Calculated properties

substitutional Pt on the Pd site in a freestanding pentagonal PdSe2 monolayer by rev-vdW-DF2 (remark: not checked against measurements) -> formation energy when neutral (from fcc Pt and fcc Pd) -0.01 eV
Sb on Ga's site in free-standing monolayer GaSe by r2SCAN+rVV10 (remark: a lower bound, as the guest's own compounds aren't counted; not checked against measurements) -> E_f(q = 0), Ga-rich, μ_Sb = μ(solid Sb) 2.56 eV, E_f(q = 0), Se-rich, μ_Sb = μ(solid Sb) 1.30 eV
Hf substituting for W in free-standing monolayer 2H-WS2 by r2SCAN+rVV10 (remark: not checked against measurements) -> formation energy for charge state q = 0, with μ_Hf from hexagonal close-packed Hf and μ_W from body-centered cubic W -0.60 eV
Ni atom occupying the N lattice site of a freestanding h-BN single layer by HSE06 (remark: a hybrid suits the metal reservoir poorly; a lower bound, as the guest's own compounds aren't counted; not checked against measurements) -> energy of formation when neutral, boron-rich, taking nickel from its fcc crystal 4.98 eV, energy of formation when neutral, nitrogen-rich, taking nickel from its fcc crystal 7.65 eV
antimony ad-atom on a single freestanding sheet of 2H-phase WSe2 by HSE06 (remark: not checked against measurements) -> uncharged defect formation energy with solid antimony as the reservoir 2.46 eV
hafnium atom replacing titanium in a free-standing TiS3 monolayer by rev-vdW-DF2 (remark: not checked against measurements) -> formation energy when neutral (from hcp Hf and hcp Ti) -0.68 eV
S on Se's site in free-standing monolayer 1T-PtSe2 by r2SCAN+rVV10 (remark: not checked against measurements) -> formation energy when neutral (from α-S and solid Se) 0.00 eV
same-plane selenium divacancy in freestanding single-layer SnSe with the puckered structure by rev-vdW-DF2 (remark: not checked against measurements) -> uncharged defect formation energy with solid selenium as the reservoir 3.64 eV, E_f (q = 0, Sn-rich) 2.27 eV, E_f (q = 0, Se-rich) 3.64 eV
Sn-doped puckered GeS monolayer, Sn on the Ge sublattice, free-standing by HSE06 (remark: a lower bound, as the guest's own compounds aren't counted; not checked against measurements) -> E_form (neutral, Ge-rich, α-Sn reservoir) -0.33 eV, E_form (neutral, S-rich, α-Sn reservoir) -0.77 eV
Re_Mo–V_Te complex in free-standing monolayer 2H-MoTe2 by HSE06 (remark: a hybrid suits the metal reservoir poorly; not checked against measurements) -> formation energy when neutral (from hcp Re, bcc Mo and solid Te) 3.48 eV
CH on Se's site in free-standing monolayer 2H-MoSe2 by rev-vdW-DF2 (remark: a carrier spreads over the cell; a lower bound, as the guest's own compounds aren't counted; not checked against measurements) -> charge-neutral formation energy, Mo-rich limit, C from graphite, H from the H2 molecule 1.35 eV, charge-neutral formation energy, Se-rich limit, C from graphite, H from the H2 molecule 2.27 eV
Se on S's site in free-standing monolayer 1T-SnS2 by r2SCAN+rVV10 (remark: a lower bound, as the guest's own compounds aren't counted; not checked against measurements) -> E_f(q = 0), Sn-rich, μ_Se = μ(solid Se) -0.53 eV, E_f(q = 0), S-rich, μ_Se = μ(solid Se) 0.16 eV
C on O's site in free-standing monolayer SnO by rev-vdW-DF2 (remark: not checked against measurements) -> formation energy when neutral (from graphite and O2 gas) 6.84 eV
I substituting for S in free-standing monolayer 2H-MoS2 by r2SCAN+rVV10 (remark: not checked against measurements) -> neutral formation energy referenced to solid I and α-S 2.35 eV
vacancy of Mo in free-standing monolayer MoSSe (Janus 2H) by r2SCAN+rVV10 (remark: not checked against measurements) -> zero-charge defect formation energy, bcc molybdenum metal reservoir 6.64 eV
Cl on S's site in free-standing monolayer WSSe (Janus 2H) by rev-vdW-DF2 (remark: not checked against measurements) -> E_f(q=0), references Cl2 gas and α-S 1.50 eV
Se-substitutional S in freestanding ML 1T-HfSe2 by HSE06 (remark: not checked against measurements) -> formation energy when neutral (from α-S and solid Se) -0.34 eV
Se-substitutional C in freestanding ML 1T-SnSe2 by r2SCAN+rVV10 (remark: depends on the cell's size; the same atoms are lower as another defect; not checked against measurements) -> formation energy when neutral (from graphite and solid Se) 4.58 eV
freestanding MoSi2N4 monolayer with one Si vacancy by rev-vdW-DF2 (remark: a carrier spreads over the cell; not checked against measurements) -> formation energy when neutral (from diamond-structure Si) 9.20 eV
Ta substituting for W in free-standing monolayer 2H-WTe2 by HSE06 (remark: not checked against measurements) -> neutral formation energy with elemental references body-centred cubic tantalum and tungsten -0.85 eV
Se-substitutional Te in freestanding ML 1T-ZrSe2 by HSE06 (remark: a lower bound, as the guest's own compounds aren't counted; not checked against measurements) -> E_f(q = 0), Zr-rich, μ_Te = μ(solid Te) -1.56 eV, E_f(q = 0), Se-rich, μ_Te = μ(solid Te) 0.79 eV
Si on an outer site of N in free-standing monolayer WSi2N4 by r2SCAN+rVV10 (remark: depends on the cell's size; not checked against measurements) -> formation energy when neutral (from diamond-structure Si and N2 gas) 5.39 eV
Zn-doped puckered GeSe monolayer, Zn on the Ge sublattice, free-standing by r2SCAN+rVV10 (remark: not checked against measurements) -> formation energy when neutral (from hcp Zn and diamond-structure Ge) -0.65 eV
S-substitutional H in freestanding ML 1T-ZrS2 by r2SCAN+rVV10 (remark: depends on the cell's size; a lower bound, as the guest's own compounds aren't counted; not checked against measurements) -> energy of formation when neutral, zirconium-rich, taking hydrogen from H2 gas -0.10 eV, energy of formation when neutral, sulfur-rich, taking hydrogen from H2 gas 2.50 eV
O2 on P's site in free-standing monolayer phosphorene by rev-vdW-DF2 (remark: not checked against measurements) -> formation energy when neutral (from O2 gas and black P) -3.60 eV, formation energy when neutral (with P from the monolayer itself and the rest from the elements) -3.50 eV